Os (P63/mmc), As on Os's site at the I2 stacking fault on (0001) | RPBE on r²SCAN geometries (remark: not checked against measurements; the reference site may not be converged) | segregation energy at the site closest to the fault plane (negative = bound) -0.732 eV
Co in place of one N atom 2.1 Å below the TiN(100) surface | r²SCAN+rVV10 on rescaled rev-vdW-DF2 geometries (remark: the same calculation in rev-vdW-DF2 missed its lab check on pure metals; a lower state may have been missed; a lower magnetic state may have been missed; reference state: a lower magnetic state may have been missed) | segregation energy relative to the equivalent site 4.3 Å below the surface (negative if this site is favored) -0.14 eV
one boron atom incorporated on the aluminum sublattice in the outermost plane of the aluminum-terminated (100) face of NiAl | RPBE on rescaled rev-vdW-DF2 geometries (remark: the same calculation in rev-vdW-DF2 missed its lab check on pure metals) | segregation energy relative to the equivalent site 5.7 Å below the surface (negative if this site is favored) -1.20 eV
Pd in place of one Si atom 3.1 Å below the Ni-terminated δ-Ni2Si(100) surface, axes b < a < c | rev-vdW-DF2 (remark: this method missed its lab check on pure metals; a whole plane shifted sideways, so it may depend on the slab's size) | segregation energy relative to the equivalent site 3.5 Å below the surface (negative if this site is favored) 0.07 eV
I substituting for one Si atom in the top layer of Si/Ti-terminated Ti5Si3(0001), I displaced from the lattice site after relaxation | RPBE on rescaled rev-vdW-DF2 geometries (remark: the same calculation in rev-vdW-DF2 missed its lab check on pure metals; reference state: run without spin, though it may be magnetic) | segregation energy relative to the equivalent site 5.1 Å below the surface (negative if this site is favored) -3.60 eV
carbon (Fd-3m), Al substituting for C at an intrinsic stacking fault (ISF) on (111), q = 0, impurity together with the carrier it contributes, as at high dopant concentration | r²SCAN (VASP) (remark: not checked against measurements) | segregation energy at the site closest to the fault plane (negative = bound) -0.682 eV
GaAs (F-43m), Mn on Ga's site at the coherent twin boundary on (111), a rotation twin, charge -1 | HSE06 on r²SCAN geometries (VASP) (remark: not checked against measurements; uncertain by about 0.005 eV from the potential step across the fault) | dopant segregation energy at the site closest to the fault plane, taken from the side of the polar fault with the lower dopant energy, negative values meaning segregation is favored -0.022 eV
Zr (P63/mmc), Co on Zr's site at the I2 stacking fault on (0001) | r2SCAN (remark: not checked against measurements; a lower structure may be missing) | segregation energy at the site closest to the fault plane (negative = bound) -0.065 eV | segregation energy at the lowest-energy site near the fault (negative = bound) -0.150 eV
gold (Fm-3m), iridium on a gold site at a coherent twin boundary (CTB) on (111) | RPBE on rescaled r²SCAN geometries (VASP) (remark: not checked against measurements) | segregation energy at the site closest to the fault plane (negative = bound) 0.055 eV | segregation energy at the lowest-energy site near the fault (negative = bound) 0.038 eV
niobium (Im-3m), Sc replacing Nb at the peak of the γ-surface path for a 1/2[1-11] displacement on (110) | r2SCAN (remark: not checked against measurements) | segregation energy at the site closest to the fault plane (negative = bound) -0.287 eV | change in fault energy per 1% of sites, estimated for a dilute random solid solution -9.9 mJ/m²
one Ni atom in Mo(100) (substitutional site, top surface layer) | BEEF-vdW on rescaled rev-vdW-DF2 geometries (remark: the same calculation in rev-vdW-DF2 missed its lab check on pure metals; reference state: run without spin, though it may be magnetic) | segregation energy relative to the equivalent site 4.6 Å below the surface (negative if this site is favored) -1.66 eV
silicon (Fd-3m), oxygen on a silicon site at a coherent twin boundary (CTB) on (111), net charge 0 e | PBEsol on r²SCAN geometries (remark: not checked against measurements) | segregation energy at the site closest to the fault plane (negative = bound) 0.001 eV | segregation energy at the lowest-energy site near the fault (negative = bound) -0.034 eV
silver (Fm-3m), tellurium on a silver site at a coherent twin boundary (CTB) on (111) | RPBE on rescaled r²SCAN geometries (VASP) (remark: not checked against measurements) | segregation energy at the site closest to the fault plane (negative = bound) -0.019 eV
titanium (P6_3/mmc), Pb substituting for Ti at the I2 intrinsic stacking fault on (0001) | r2SCAN (remark: not checked against measurements; this method probably overstates the magnetism) | segregation energy at the site closest to the fault plane (negative = bound) -0.533 eV
platinum (Fm-3m), Ru replacing Pt at the peak of the γ-surface path for a 1/6[11-2] displacement on (111) | RPBE on r²SCAN geometries (remark: not checked against measurements; this method finds another magnetic state) | segregation energy at the site closest to the fault plane (negative = bound) 0.032 eV | segregation energy at the lowest-energy site near the fault (negative = bound) -0.032 eV
cadmium selenide (P6_3mc), O substituting for Se at the I2 intrinsic stacking fault on (0001), net charge 0 e | PBEsol on rescaled r²SCAN geometries (VASP) (remark: not checked against measurements) | segregation energy at the site closest to the fault plane (negative = bound) 0.022 eV | segregation energy at the lowest-energy site near the fault (negative = bound) -0.003 eV
boron phosphide (F-43m), tin on a phosphorus site at a coherent twin boundary (CTB) on (111), rotational twin, charge state -1 | HSE06 on r²SCAN geometries (VASP) (remark: not checked against measurements; uncertain by about 0.005 eV from the potential step across the fault) | dopant segregation energy at the site closest to the fault plane, taken from the side of the polar fault with the lower dopant energy, negative values meaning segregation is favored -0.159 eV
one Sc atom in Rh(110) (substitutional site, top surface layer) | rev-vdW-DF2 (remark: this method missed its lab check on pure metals; reference state: run without spin, though it may be magnetic) | segregation energy relative to the equivalent site 5.2 Å below the surface (negative if this site is favored) -0.90 eV
tantalum (Im-3m), V replacing Ta at the peak of the γ-surface path for a 1/2[1-11] displacement on (110) | RPBE on r²SCAN geometries (remark: not checked against measurements; this method finds another magnetic state) | segregation energy at the site closest to the fault plane (negative = bound) -0.039 eV | fault segregation energy on the r2SCAN ground-state site near the fault, not the most stable site in this method, negative means binding -0.008 eV